Q: What does PET-MAD-S 1.6 (machine-learned potential) give for cadmium germanium arsenide (Aem2, #39) (+1.6% biaxial strain in the (100) plane, other dimensions held)?
A: The energy relative to the unstrained cell is 5.589 meV/atom and the mean in-plane stress, positive in tension is 2.100 GPa.

Q: What does SCAN give for Li2CaSiO4 (I-42m) (at 7.5 GPa)?
A: The hole mass (harmonic mean over directions) is 1.843 m_e.